Calculated properties

Pd2Te3S [Cm] was studied in r2SCAN+rVV10, where its crystal density equals 7.59 g cm⁻³, its signed distance to the hull of all other phases (positive above) equals 49 meV atom⁻¹, its cohesive energy equals 3.52 eV/atom and its density of states at the Fermi level equals 0.46 per eV per atom.
Zn$_{4}$B$_{6}$O$_{12}$Te [#217] was studied in r²SCAN, where its crystal density equals 4.61 g cm⁻³, its signed distance to the hull of all other phases (positive above) equals 1 meV atom⁻¹ and its cohesive energy equals 5.65 eV/atom.
AsS$_{3}$ [#5] was studied in r2SCAN+rVV10, where its crystal density equals 2.62 g cm⁻³ and its cohesive energy equals 3.11 eV/atom.
NaSr$_{3}$SiS$_{3}$ [#111] was studied in r²SCAN, where its crystal density equals 3.16 g cm⁻³, its signed distance to the hull of all other phases (positive above) equals 53 meV atom⁻¹ and its cohesive energy equals 4.31 eV/atom.
Within r2SCAN-L, PtTl [P6/mmm] is found to have a crystal density of 14.70 g cm⁻³ and a density of states at the Fermi level of 0.31 per eV per atom.
Sc$_{3}$NbCN$_{3}$ [#217] was studied in r²SCAN, where its crystal density equals 5.17 g cm⁻³, its cohesive energy equals 6.80 eV/atom and its density of states at the Fermi level equals 0.233 per eV per atom.
Y$_{2}$ZnF$_{8}$ [#5] was studied in r²SCAN, where its crystal density equals 4.45 g cm⁻³ and its cohesive energy equals 5.42 eV/atom.
Measurements on InN (P63mc) find a density of 6.88 g/cm³ (wurtzite, 300 K) and a cohesive energy of 3.86 eV per atom (heats of formation). wurtzite InN [P63mc] was studied in r²SCAN, where its crystal density equals 6.86 g cm⁻³ and its cohesive energy equals 3.69 eV/atom.
Within r²SCAN, Zr$_{3}$C$_{2}$As$_{2}$ [#166] is found to have a crystal density of 6.72 g cm⁻³, a signed distance to the hull of all other phases (positive above) of 254 meV atom⁻¹, a cohesive energy of 6.23 eV/atom and a density of states at the Fermi level of 0.23 per eV per atom.
HgMo$_{7}$Si$_{14}$N$_{28}$ [#187] was studied in r²SCAN, where its crystal density equals 5.07 g cm⁻³, its signed distance to the hull of all other phases (positive above) equals 7 meV atom⁻¹, its cohesive energy equals 5.85 eV/atom and its density of states at the Fermi level equals 0.02 per eV per atom.
Within r²SCAN, Mo$_{2}$Ni$_{3}$Ge [#194] is found to have a crystal density of 9.81 g cm⁻³, a signed distance to the hull of all other phases (positive above) of -16 meV atom⁻¹, a cohesive energy of 5.03 eV/atom and a density of states at the Fermi level of 0.69 per eV per atom.
Ba$_{2}$Pt$_{2}$AgZn [#115] was studied in r²SCAN, where its crystal density equals 9.10 g cm⁻³, its cohesive energy equals 3.85 eV/atom and its density of states at the Fermi level equals 0.383 per eV per atom.
Within r2SCAN+rVV10, ZrNF (zirconium nitride fluoride) [#166] is found to have a crystal density of 5.88 g cm⁻³, a signed distance to the hull of all other phases (positive above) of 29 meV atom⁻¹ and a cohesive energy of 6.75 eV/atom.
Within optB86b-vdW, 2H delafossite YCuO$_{2}$ is found to have a crystal density of 4.99 g cm⁻³ and a signed distance to the hull of all other phases (positive above) of 10 meV atom⁻¹.
La2As3S [P21/m] was studied in r²SCAN, where its crystal density equals 5.94 g cm⁻³, its signed distance to the hull of all other phases (positive above) equals 118 meV atom⁻¹, its cohesive energy equals 4.69 eV/atom and its density of states at the Fermi level equals 0.39 per eV per atom.
Within r²SCAN, Sr$_{4}$Sb$_{6}$O$_{19}$ [#197] is found to have a crystal density of 5.57 g cm⁻³, a signed distance to the hull of all other phases (positive above) of 32 meV atom⁻¹ and a cohesive energy of 4.78 eV/atom.